Calculated properties

Task: estimate the PBEsol result for ScNi4Pb (Cmmm) (on the lattice of ScNi4Ga).
Answer: density of electronic states g(E) within roughly 0.2 eV on either side of the Fermi level 0.735 states/eV per atom

Task: estimate the SOGGA result for Ag2 Au2 In1 Sb1 (P-4m2).
Answer: density of electronic states g(E) within roughly 0.2 eV on either side of the Fermi level 0.345 states/eV per atom

Q: What does BLYP give for Hf2Zr2CN3 (P4mm)?
A: The density of electronic states g(E) within roughly 0.2 eV on either side of the Fermi level is 0.314 states/eV per atom.

Task: estimate the r2SCAN result for ordered TiS0.5Se0.5Te (P3m1).
Answer: density of electronic states g(E) within roughly 0.2 eV on either side of the Fermi level 0.600 states/eV per atom

Task: estimate the PBEsol+SOC result for In1 Y1 Zr1 (I4mm).
Answer: density of electronic states g(E) within roughly 0.2 eV on either side of the Fermi level 0.809 states/eV per atom and avg. Fermi velocity v_F 3.344 10⁵ m/s

Q: What does rev-vdW-DF2 give for B2 Pt1 Rh1 (I-4m2)?
A: The density of electronic states g(E) within roughly 0.2 eV on either side of the Fermi level is 0.497 states/eV per atom and the avg. Fermi velocity v_F is 4.628 10⁵ m/s.

Q: What does optB88-vdW give for C2 Si2 Ta3 V1 (Pm) (remark: doubtful: the average over energy may be far from the value at the Fermi level itself, and can even change the other way)?
A: The density of electronic states g(E) within roughly 0.2 eV on either side of the Fermi level is 0.514 states/eV per atom.

Q: What does PBEsol give for tantalum digermanide (P4/nmm)?
A: The density of electronic states g(E) within roughly 0.2 eV on either side of the Fermi level is 0.367 states/eV per atom, the isotropically averaged Drude plasma energy is 4.257 eV, the Drude ħω_p (ab-plane component) is 4.894 eV, the c-axis Drude plasma frequency is 2.545 eV, the orientationally averaged ρλ figure of merit is 15.86 10⁻¹⁶ Ω m² and the (ρλ)_ab is 11.91 10⁻¹⁶ Ω m².

Q: What does LDA give for Al4 Y1 Zn3 (P4/mmm)?
A: The density of electronic states g(E) within roughly 0.2 eV on either side of the Fermi level is 0.202 states/eV per atom.

Task: estimate the HSE06 result for Au1 Ga1 Sc2 (Fm-3m).
Answer: density of electronic states g(E) within roughly 0.2 eV on either side of the Fermi level 0.440 states/eV per atom

Q: What does LDA give for Ge1 Sc2 Se1 (R-3m) (+3.38% [0001]/[1-100] shear strain)?
A: The density of electronic states g(E) within roughly 0.2 eV on either side of the Fermi level is 0.251 states/eV per atom, the avg. Fermi velocity v_F is 5.047 10⁵ m/s, the energy difference ΔE with respect to the unstrained lattice is 5.375 meV atom⁻¹ and the shear component of the stress tensor is 2.645 GPa.

Task: estimate the OFR2 result for Mo2 Nb1 Se2 Te4 (P3m1) (at a pressure of 4.5 GPa).
Answer: density of electronic states g(E) within roughly 0.2 eV on either side of the Fermi level 0.420 states/eV per atom